Simulation summary

crystal; case; theory; remark; result
amorphous SiO2 surface with Si-CH3 species at an areal density of 4.1 nm⁻²; "Cl atom (in Cl3Si; bonded to Si; one of 3 alike) of reacted SiCl4 (split into Cl3Si (on O) and Cl (on Si)), adsorbate coverage of 0.69 per nm²"; PBEsol ΔSCF on r2SCAN+rVV10 geometries; "its lab check passed, but had no case like this; one small patch, and a learned potential made the glass; other products may be lower"; core-level Cl 2p3/2 binding energy (from the vacuum level of the adsorbate-free surface, calibrated to one measured line) 205.29 eV
H-terminated Si(100)-(2×1) (one H per dimer atom); "Cl atom (in AlCl2; bonded to Al; one of 2 alike) of the adsorbed product of the step Si-H* + AlCl3 → Si-AlCl2* + HCl, adsorbate coverage of 0.85 per nm²"; PBEsol ΔSCF on r2SCAN+rVV10 geometries; "its lab check passed, but had no case like this; the product may have lower forms"; core-level Cl 2p3/2 binding energy (from the vacuum level of the adsorbate-free surface, calibrated to one measured line) 204.20 eV
O(2×2)/Ru(0001) surface with hcp-site O at 1/4 ML coverage; Cl atom (bonded to Hf, and to 2 Ru of the surface) of intact adsorbed HfCl4, adsorbate coverage of 0.99 per nm²; RPBE ΔSCF on r2SCAN+rVV10 geometries; its lab check passed, but had no case like this; core-level Cl 2p3/2 binding energy (from the Fermi level, calibrated to one measured line) 198.81 eV